{"formula": "low-density amorphous InGaZnO4 (4.75 g/cm³)", "case": "O atom (bonded to 2 Ga and 1 Zn; 2.22 Å from the defect) at interstitial H (charge -1; as a hydroxyl; nearest metals In at 2.7 Å, In at 2.8 Å, In at 2.8 Å, Ga at 2.8 Å and Ga at 2.9 Å)", "xc": "DFT (r2SCAN)", "remark": "not checked against measurements; a learned potential made the glass; it may ionize in a larger cell; metals trap two of the electrons, and in HSE06 such forms are almost never as stable as charge +1; includes a lasting rearrangement of the glass; without the cell's charged background, about 0.2 eV higher per unit of positive charge; with the core hole its sign may differ", "initial-state O 1s binding-energy shift (relative to its element's mean in the defect-free film) [eV]": 0.48, "initial-state O 1s binding-energy shift (relative to the same atom without the defect) [eV]": 0.25}
{"formula": "amorphous In-Ga oxide (In:Ga = 1:2)", "case": "O atom (bonded to 2 In and 1 Ga; to 2 In and 2 Ga without the defect; 1.59 Å from the defect) at interstitial H (charge +1; as a hydroxyl; nearest metals Ga at 2.4 Å, Ga at 2.5 Å, In at 2.6 Å, In at 2.9 Å and In at 3.1 Å)", "xc": "DFT (r2SCAN)", "remark": "not checked against measurements; a learned potential made the glass; without the cell's charged background, about 0.2 eV higher per unit of positive charge; with the core hole its sign may differ", "initial-state O 1s binding-energy shift (relative to its element's mean in the defect-free film) [eV]": -0.02, "initial-state O 1s binding-energy shift (relative to the same atom without the defect) [eV]": -0.42}
{"formula": "amorphous indium gallium zinc oxide with an atomic ratio of In:Ga:Zn = 1:3:6", "case": "O atom (bonded to 1 Ga and 2 Zn; 3.83 Å from the defect) at interstitial H (charge -1; as a hydroxyl; nearest metals Zn at 2.4 Å, Zn at 2.4 Å, Zn at 2.6 Å, Zn at 2.7 Å and In at 2.7 Å)", "xc": "DFT (r2SCAN)", "remark": "not checked against measurements; a learned potential made the glass; it may ionize in a larger cell; metals trap two of the electrons, and in HSE06 such forms are almost never as stable as charge +1; without the cell's charged background, about 0.2 eV higher per unit of positive charge; with the core hole its sign may differ", "initial-state O 1s binding-energy shift (relative to its element's mean in the defect-free film) [eV]": -0.31, "initial-state O 1s binding-energy shift (relative to the same atom without the defect) [eV]": 0.04}
{"formula": "amorphous In-Ga-Zn oxide (In:Ga:Zn = 1:2:1)", "case": "O atom (bonded to 2 In and 2 Zn; 3.06 Å from the defect) at an O vacancy holding one H (charge -1; as H on metal; the missing O was bonded to 1 In, 2 Ga and 1 Zn; nearest metals Zn at 1.8 Å, In at 2.2 Å, Ga at 2.4 Å, Ga at 3.1 Å and Zn at 3.4 Å)", "xc": "DFT (r2SCAN)", "remark": "not checked against measurements; a learned potential made the glass; it may ionize in a larger cell; metals trap two of the electrons, and in HSE06 such forms are almost never as stable as charge +1; without the cell's charged background, about 0.2 eV higher per unit of positive charge; with the core hole its sign may differ", "initial-state O 1s binding-energy shift (relative to its element's mean in the defect-free film) [eV]": 0.18, "initial-state O 1s binding-energy shift (relative to the same atom without the defect) [eV]": 0.15}